First-principles data

We ran HSE06 on a Zr_Al center in α-Al2O3 (charge -1, spin 1, about C3 symmetry, nucleus: Al with 6 O at 1.84 to 1.97 Å, 4.76 Å from the atom with the most spin, mean of 3 alike) (remark: the sign means little, as η is near 1) and found that its quadrupole coupling constant C_Q(²⁷Al) is 2.13 MHz and its η_Q is 0.91.